Q: What does SOGGA11-X give for K<sub>3</sub>TeO<sub>3</sub>F<sub>3</sub> in No. 146?
A: The computed lowest direct bandgap is 6.795 eV.

Q: What does EV93 give for B<sub>4</sub>P<sub>3</sub>As in No. 121 (ε_[001] = -3%, uniaxial)?
A: The computed lowest direct bandgap is 0.988 eV.

Q: What does PBEsol give for Fr<sub>2</sub>SnH<sub>6</sub> in No. 164?
A: The computed lowest direct bandgap is 1.123 eV.

Q: What does HSE06 give for MoWO<sub>6</sub> in No. 99?
A: The computed lowest direct bandgap is 1.222 eV.

Task: estimate the r2SCAN result for Pb6SSe4Te in P3m1 (+1.2% biaxial strain in the (0001) plane).
Answer: computed lowest direct bandgap 0.726 eV

Task: estimate the PBEsol+D3(BJ) result for SrCaCu<sub>4</sub>O<sub>4</sub> in No. 119.
Answer: computed lowest direct bandgap 1.580 eV

Q: What does r²SCAN+rVV10 give for In2Al3PAs4 in Imm2?
A: The computed lowest direct bandgap is 1.538 eV.

Task: estimate the AM05 result for In3Al3P4As2 in P3m1 (+3% biaxial strain in the (0001) plane).
Answer: computed lowest direct bandgap 0.878 eV

Task: estimate the HSE06 result for lanthanum(III) fluoride in No. 59.
Answer: computed lowest direct bandgap 9.291 eV
Measurements on LaF3 (P-3c1) find a band gap of 10.0 eV (approximate).

Task: estimate the r2SCAN result for GeSiO<sub>4</sub> in No. 109 (-3% (001) biaxial strain).
Answer: computed lowest direct bandgap 4.444 eV

Task: estimate the DD-r²SCANH result for SrZnOTe in No. 186.
Answer: computed lowest direct bandgap 3.434 eV

Q: What does PBEsol give for Ga3AlPSb3 in Pmm2 (remark: doubtful: the gap is so narrow that the bands may be crossed or inverted)?
A: The computed lowest direct bandgap is 0.151 eV.